NaPt2S3 in R-3m, no. 166 by PET-OMAD-S+D3(BJ) (machine-learned potential) → softest optical mode frequency at q = 0 (negative if unstable) 79.57 1/cm
MgAgSn2 in P4/mmm, no. 123 by r2SCAN+rVV10 → electronic density of states near the Fermi level (within about 0.2 eV) 0.330 states/eV per atom, average band velocity magnitude at E_F 11.03 10⁵ m/s
Zr4CN3 in R-3m, no. 166 by DFT-LDA → electronic density of states near the Fermi level (within about 0.2 eV) 0.290 states/eV per atom
Nb2WAl3 in R-3m, no. 166 by HSE06 hybrid DFT (remark: without LO-TO splitting) → highest optical phonon frequency at Γ 562 1/cm
Ta2NiAl3 in P6_3/mmc, no. 194 by vdW-DF-cx → enthalpy of formation -0.47 eV/atom
Rb2AcBiS4 in P2/m, no. 10, at 4 GPa by r2SCAN meta-GGA → softest optical mode frequency at q = 0 (negative if unstable) 27.93 1/cm
La2Cr2O3Se2 in I4/mmm, no. 139 by DFT (PBEsol) (remark: not the ground state) → electronic density of states near the Fermi level (within about 0.2 eV) 0.527 states/eV per atom, spin polarization near the Fermi level 10.21 %, C11 -703.6 GPa, C12 -790.1 GPa, C13 -368.9 GPa, C33 -116.2 GPa
CaMgAgY in F-43m, no. 216, +3.6% uniaxial strain along [110], other dimensions held by MS2 → electronic density of states near the Fermi level (within about 0.2 eV) 0.801 states/eV per atom, average band velocity magnitude at E_F 4.286 10⁵ m/s
InGa5NPSb4 in Pmm2, no. 25 by r2SCAN meta-GGA → mean atomic volume 24.6 A^3/atom
ordered AuTlI1.5Br2.5 in P1, no. 1 by r2SCAN+rVV10 → density 6.318 g/cm³, average nearest-neighbor distance ⟨d_NN⟩ 2.657 angstrom, length of lattice vector a 7.850 angstrom, cell length b 7.910 angstrom, unit-cell parameter c 8.461 angstrom, mean nearest-neighbor distance d_NN(Br) 2.473 angstrom
Co2PtPdSi2 in P4mm, no. 99, +2.25% uniaxial strain along [110] by DFT (PBEsol) → electronic density of states near the Fermi level (within about 0.2 eV) 0.776 states/eV per atom, energy relative to the unstrained structure 4.601 meV/atom, axial stress under uniaxial loading (tensile positive) 5.008 GPa
α-Cr by r2SCAN+rVV10 → electronic density of states near the Fermi level (within about 0.4 eV) 0.664 states/eV per atom
Nb2TiSiC4 in P3m1, +2.4% uniaxial strain along [11-20], other dimensions held by HSE06 hybrid DFT → theoretical bandgap 0.00 eV
Ru2Cu in I4/mmm, no. 139, on the lattice of Ru2Pt by r2SCAN meta-GGA → electronic density of states near the Fermi level (within about 0.2 eV) 0.889 states/eV per atom, average band velocity magnitude at E_F 4.861 10⁵ m/s, ħω_p (directional average) 6.730 eV, in-plane Drude plasma frequency 7.327 eV, intraband plasma energy for polarisation parallel to the c axis 5.340 eV, orientationally averaged ρλ figure of merit 6.053 10⁻¹⁶ Ω m²
TlMgInI2Br4 in C2, no. 5 by DFT (PBEsol) → hole effective mass m_h* harmonically averaged over directions 0.802 m_e, Voigt–Reuss–Hill shear modulus 6.46 GPa, VRH Young's modulus 17.25 GPa, VRH Poisson's ratio 0.336, longitudinal sound velocity v_l (polycrystalline) 2.323 km/s
TaNb2Cr2Mo in Cmmm, no. 65, +2.4% biaxial strain in the (010) plane by SCAN → electronic density of states near the Fermi level (within about 0.2 eV) 0.803 states/eV per atom